DFT-PBEsol predicts that HfSiC$_2$ [Pmc2$_1$, no. 26] has an E$_{form}$ of -0.13 eV/atom. DFT-PBEsol gives Ti$_3$VCN$_3$ [R3m, no. 160] (remark: without LO-TO splitting) a maximum zone-center phonon frequency (no LO-TO splitting) of 689 cm⁻¹. LAK predicts that Li2CdGeO4 [Pmn21] has a reflectivity R(λ = 589 nm) of 8.513 %, a refractive index at a wavelength of 589 nm of 1.824, a k (589 nm) of 0.000, a refractive index at a wavelength of 193 nm of 1.816 and a k (193 nm) of 0.686. DFT-r2SCAN predicts that LaYNi$_7$ [R3m, no. 160] has an E$_{form}$ of -0.29 eV/atom. DFT-r2SCAN gives the (110) surface of NbRh2Al [P4/mmm] (6.1 Å film) a mean nearest-neighbor separation of 2.582 Å, a geometric slab thickness excluding atomic radii of 4.341 Å and a min. internuclear distance of 2.517 Å. HSE06@PBE gives the (11-20) face of lanthanum lutetium oxide (LaLuO$_3$) [P3m1, no. 156] (7.5 Å film) a conduction band minimum below the vacuum level of 1.14 eV. DFT-r2SCAN predicts that the (11-20) face of V$_3$Mo$_2$ [R-3m, no. 166] (4.2 Å film) has a mean density of states in a window of roughly ±0.2 eV centred on E$_F$ of 1.528 states/eV per atom. DFT-r2SCAN gives Sn incorporated on the Zr sublattice in Zr$_3$O [R-3c, no. 167] (1 in 24) a substitutional energy of 0.65 eV. HSE03 gives the neutral Sc vacancy in Sc$_3$RuRh$_2$Ga$_3$ [P-62m, no. 189] (27-atom cell) a mean density of states in a window of roughly ±0.4 eV centred on E$_F$ of 0.549 states/eV per atom. DFT-r2SCAN predicts that the neutral Mg vacancy (6-fold site) in Mg$_5$PdZn$_2$ [Fmmm, no. 69] (32-atom cell) has a mean outward NN displacement Δr around the defect of -0.532 Å and a largest displacement of a host atom of 2.622 Å. WC predicts that Zr incorporated on the Mo sublattice in MgMoN$_2$ [P6$_3$/mmc, no. 194] (1 in 8) (remark: doubtful: it includes the strain energy of another functional's geometry) has a substitutional energy of -0.22 eV. rVV10 gives BiTeSe4 [P-1] a bulk elastic modulus of 37 GPa. mTASK predicts that neutral interstitial C in Hf$_2$InN [P6$_3$/mmc, no. 194] (32-atom cell) has a mean density of states in a window of roughly ±0.4 eV centred on E$_F$ of 0.292 states/eV per atom. r2SCAN+rVV10 predicts that Bi3SbS2Te4 [Pm] has a m$_h$* (harmonic average over directions) of 0.201 m₀. DFT-r2SCAN gives La$_3$Ti$_2$N$_6$ [I4/mmm, no. 139] an a-axis length of 3.957 Å, a lattice constant c of 20.43 Å, a mass per unit volume of 6.190 g/cc, a mean nearest-neighbor separation of 2.112 Å and a min. internuclear distance of 1.892 Å. DFT-r2SCAN gives Sr incorporated on the Ca sublattice in CaRuPd$_2$Ga$_4$ [R-3m, no. 166] (1 in 4) an a-axis length of 4.221 Å, a lattice constant c of 27.36 Å, an average distance from the dopant site to its 6 nearest neighbors of 3.155 Å and an atomic volume change ΔΩ/Ω$_0$ of 1.421 %.